DFT results

MnSc4Se7 in Cm / r2SCAN meta-GGA / formation energy -1.71 eV atom⁻¹
Fe2PdAl2B2 in Cmmm / r2SCAN meta-GGA / formation energy -0.46 eV atom⁻¹
orthorhombic MgC4N2H4Cl2 in Cmmm / r2SCAN meta-GGA / formation energy -0.51 eV atom⁻¹
monoclinic GaGe2LiSe6 in Cc / HSEsol / formation energy -0.60 eV atom⁻¹
(C2SF7)(AsF6) in P21/c / HSE06+D3 / formation energy -1.80 eV atom⁻¹
tetragonal Ge2LaMn2 in I4/mmm / r2SCAN meta-GGA / formation energy -0.65 eV atom⁻¹
orthorhombic Al4GaSb5 in Imm2 / r2SCAN+rVV10 / formation energy -0.23 eV atom⁻¹
CsAu3Te3 in Pm-3n / r2SCAN+rVV10 / formation energy -0.34 eV atom⁻¹